| Crystal | System | Functional | Remark | Result |
|---|---|---|---|---|
| amorphous InGaZnO4 (cooled at 3 K/ps) | In atom (neighbours O at 2.13, 2.24, 2.25, 2.33 and 2.35 Å; H at 1.85 Å; nearest metal Ga at 3.10 Å; 1.85 Å from the defect) at an O vacancy holding one H (charge +1; as H on metal; the missing O was bonded to 3 In; nearest metals In at 1.9 Å, In at 2.2 Å, In at 2.3 Å, Ga at 2.9 Å and Ga at 3.5 Å) | LAK on r²SCAN geometries | such values missed their lab check, which had only other elements; a learned potential made the glass | C_Q (e²qQ/h) of ¹¹⁵In -228 MHz; EFG tensor asymmetry 0.78 |
| amorphous In-Ga-Zn-O (In:Ga:Zn = 3:1:1) | In atom (bonded to 6 O at 2.16 to 2.32 Å), quenched, defect-free, sample ID 2 | LAK on r²SCAN geometries | such values missed their lab check, which had only other elements; a learned potential made the glass; the sign means little, as η is near 1 | C_Q (e²qQ/h) of ¹¹⁵In -147 MHz |
| amorphous In-Ga-Zn-O (In:Ga:Zn = 1:2:1) | In atom (bonded to 5 O; 3.55 Å from the defect) at an O vacancy holding two H (charge +2; as one H on metal and a hydroxyl; the missing O was bonded to 1 In, 2 Ga and 1 Zn; nearest metals Ga at 1.7 Å, Ga at 2.2 Å, In at 2.4 Å, Zn at 2.5 Å and Zn at 3.6 Å) | DFT-r2SCAN | such values missed their lab check, which had only other elements; a learned potential made the glass | C_Q (e²qQ/h) of ¹¹⁵In 233 MHz; EFG tensor asymmetry 0.43 |
| amorphous In-Ga-Zn oxide (In:Ga:Zn = 2:1:1) | In atom (bonded to 5 O; to 6 O without the defect; 2.14 Å from the defect) at an O vacancy (charge 0; the missing O was bonded to 3 In and 1 Zn; nearest metals Zn at 1.8 Å, In at 1.9 Å, In at 2.1 Å, In at 2.2 Å and In at 3.6 Å) | DFT-r2SCAN | such values missed their lab check, which had only other elements; a learned potential made the glass; includes a lasting rearrangement of the glass; the sign means little, as η is near 1 | C_Q (e²qQ/h) of ¹¹⁵In 169 MHz; EFG tensor asymmetry 0.96 |
| amorphous In2O3 | In atom (bonded to 6 O; 3.14 Å from the defect) at an O vacancy (charge +2; the missing O was bonded to 4 In; nearest metals In at 2.3 Å, In at 2.5 Å, In at 2.5 Å, In at 2.6 Å and In at 3.1 Å) | LAK on r²SCAN geometries | such values missed their lab check, which had only other elements; a learned potential made the glass | C_Q (e²qQ/h) of ¹¹⁵In -228 MHz |
| amorphous In-Ga-Zn-O (In:Ga:Zn = 10:1:1) | In atom (bonded to 4 O; 3.83 Å from the defect) at interstitial H (charge +1; as a hydroxyl; nearest metals Zn at 2.2 Å, In at 2.6 Å, In at 2.7 Å, In at 2.8 Å and In at 2.9 Å) | DFT-r2SCAN | such values missed their lab check, which had only other elements; a learned potential made the glass | C_Q (e²qQ/h) of ¹¹⁵In -144 MHz; EFG tensor asymmetry 0.52 |
| amorphous In-Ga-Zn-O (In:Ga:Zn = 3:1:2) | In atom (bonded to 6 O; to 5 O without the defect; 3.74 Å from the defect) at an O vacancy (charge 0; the missing O was bonded to 3 In and 1 Zn; nearest metals Zn at 1.6 Å, In at 1.9 Å, In at 2.5 Å, In at 2.9 Å and In at 3.1 Å) | DFT-r2SCAN | such values missed their lab check, which had only other elements; a learned potential made the glass; it may ionize in a larger cell | C_Q (e²qQ/h) of ¹¹⁵In -319 MHz; EFG tensor asymmetry 0.53 |
| amorphous In-Ga oxide (In:Ga = 3:1) | In atom (bonded to 6 O; to 7 O without the defect; 3.25 Å from the defect) at an O vacancy holding one H (charge -1; as H on metal; the missing O was bonded to 2 In and 1 Ga; nearest metals In at 2.0 Å, In at 2.0 Å, In at 3.4 Å, In at 3.4 Å and In at 3.5 Å) | DFT-r2SCAN | such values missed their lab check, which had only other elements; a learned potential made the glass; metals trap two of the electrons, and in HSE06 such forms are almost never as stable as charge +1 | C_Q (e²qQ/h) of ¹¹⁵In 158 MHz; EFG tensor asymmetry 0.54 |